First-principles data

## GaMg4Ba5 (P4/mmm, #123)
GGA-PBEsol results
minimum optical phonon frequency ω_min at the Γ point (imaginary modes negative): 33.23 cm^-1

## Zn5PdPt4 (P4/mmm, #123)
GGA-PBEsol results
minimum optical phonon frequency ω_min at the Γ point (imaginary modes negative): 44.36 cm^-1

## WRu3 (I4/mmm)
MACE-MPA-0 (machine-learned potential) results
minimum optical phonon frequency ω_min at the Γ point (imaginary modes negative): 103.4 cm^-1

## Ti2Ni3Cu (P-3m1)
EAM (force field) results
minimum optical phonon frequency ω_min at the Γ point (imaginary modes negative): 100.6 cm^-1

## FeCo8 (I4/mmm)
MEAM (force field) results
minimum optical phonon frequency ω_min at the Γ point (imaginary modes negative): 160.2 cm^-1

## Zn2Ba3Ge4 (C2/m, #12)
GGA-PBEsol results
minimum optical phonon frequency ω_min at the Γ point (imaginary modes negative): 43.91 cm^-1

## Ti3In2 (R-3m)
PET-OMat-S (machine-learned potential) results
minimum optical phonon frequency ω_min at the Γ point (imaginary modes negative): 112.4 cm^-1

## Zr3TiRh4 (P4/mmm)
GGA-PBEsol results
minimum optical phonon frequency ω_min at the Γ point (imaginary modes negative): 44.90 cm^-1

## Mg3Au4Zn (P4/mmm)
GGA-PBEsol results
minimum optical phonon frequency ω_min at the Γ point (imaginary modes negative): 47.95 cm^-1

## SrCa2Mg2Ga2 (R-3m)
GGA-PBEsol results
minimum optical phonon frequency ω_min at the Γ point (imaginary modes negative): 72.98 cm^-1

## Tl2S2Te (Cmc2_1, #36)
PET-MAD-S 1.6 (machine-learned potential) results
minimum optical phonon frequency ω_min at the Γ point (imaginary modes negative): 23.69 cm^-1

## V2AlC (R3m)
PET-MAD-S 1.6 (machine-learned potential) results
minimum optical phonon frequency ω_min at the Γ point (imaginary modes negative): 177.7 cm^-1